DFT results

## PdF$_{4}$ in Cmce, 2D form, layer count 2
HISS results
remark: doubtful
CBM depth below vacuum: 9.98 eV

## ordered In<sub>0.25</sub>Ga<sub>0.25</sub>Al<sub>0.5</sub>N in Pm, neutral missing N atom (site 1 of 8), 32-atom supercell, elemental reference states
MACE-MPA-0 (machine-learned potential) results
defect formation energy: 3.88 eV

## Si8C7Ge in F-43m, N substituting for C (site 2 of 2), 1 in 28
HSE06 results
calculated HOMO-LUMO gap: 0.000 eV

## BaCaZnAs$_{2}$ in Cmc2$_{1}$, (110) face, 8.4 Å slab
r2SCAN results
CBM depth below vacuum: 1.62 eV

## GaBAs$_{2}$ in I$\bar{4}$2d
PBEsol results
calculated max. energy gap near E$_{F}$: 0.755 eV
calculated HOMO-LUMO gap: 0.755 eV

## alpha-MoB$_{2}$ in P6/mmm, Al$_\text{Mo}$ center, 1 in every 8 substituted
r2SCAN results
cell parameter a: 3.011 Å
lattice parameter c: 3.317 Å
doped-site bond distance d$_{avg}$, averaged over the 12 nearest neighbours: 2.380 Å
change in average atomic volume: -0.613 %

## Pd$_{4}$Au$_{3}$Sn in I4/mmm, (100) face, 6.3 Å slab
rev-vdW-DF2 results
electron work function: 5.19 eV

## Mg$_{3}$CdPdPtCu$_{6}$ in R3m
PET-OMat-S (machine-learned potential) results
transverse sound velocity v$_{t}$ of the polycrystalline aggregate: 2.300 km s⁻¹
Debye temperature (elastic): 309.8 K